PBEsol predicts that PtSeO4 (space group I-4, no. 82) has a cell volume per atom of 13 Å³ per atom. WC predicts that CuAg3 (space group Pm-3m, no. 221) has a cell volume per atom of 16 Å³ per atom. PBEsol gives BaSrIr2Ge6 (space group Amm2) a cell volume per atom of 20 Å³ per atom. LDA predicts that CaSnWO6 (space group P312) has a cell volume per atom of 13 Å³ per atom.